DFT results

* Ca3Pd9B2Ge (space group P-3m1), Ga_B defect, 1 of 4 replaced: DFT (PBEsol) DOS near EF (about ±0.4 eV) 0.320 states/eV per atom
* Ca2RhPt3 (space group R-3m), neutral Rh vacancy, 24-atom cell: DFT-LDA DOS near EF (about ±0.4 eV) 0.555 states/eV per atom